Computed values

When FrCsPtH2 (Cmcm) is calculated with MS2, the formation energy referenced to the I4/mmm phases of Fr₂PtH₂ and Cs₂PtH₂ is -0.022 meV atom⁻¹.